DFT results

amorphous InGaZnO4, O atom (bonded to 2 In and 1 Ga; 2.82 Å from the defect) at an O vacancy (charge 0; the missing O was bonded to 3 In and 1 Zn; nearest metals In at 1.5 Å, In at 2.0 Å, In at 2.4 Å, Zn at 2.5 Å and Zn at 3.1 Å)
functional: LAK on r2SCAN geometries
remark: such values missed their lab check; a learned potential made the glass
electric quadrupole coupling constant C_Q of the O-17 nucleus: 3.25 MHz

amorphous In-Ga-Zn oxide (In:Ga:Zn = 4:2:3), O atom (bonded to 1 Ga and 2 Zn at 1.81 to 1.94 Å), defect-free, quenched sample 5
functional: LAK on r2SCAN geometries
remark: such values missed their lab check; a learned potential made the glass
electric quadrupole coupling constant C_Q of the O-17 nucleus: 4.23 MHz

non-crystalline In–Ga–Zn oxide with [In]:[Ga]:[Zn] = 5:1:6, O atom (bonded to 4 Zn at 1.89 to 2.03 Å) (the higher in coupling of 2 such), defect-free, melt-quenched sample 2
functional: LAK on r2SCAN geometries
remark: such values missed their lab check; a learned potential made the glass
electric quadrupole coupling constant C_Q of the O-17 nucleus: 2.09 MHz

amorphous oxide of In and Ga in the atomic ratio 2:1, O atom (bonded to 3 In and 1 Ga; 3.85 Å from the defect) at an O vacancy holding two H (charge +2; as one H on metal and a hydroxyl; the missing O was bonded to 4 In; nearest metals In at 2.1 Å, In at 2.2 Å, In at 2.3 Å, In at 2.6 Å and In at 3.6 Å)
functional: LAK on r2SCAN geometries
remark: such values missed their lab check; a learned potential made the glass
electric quadrupole coupling constant C_Q of the O-17 nucleus: -1.74 MHz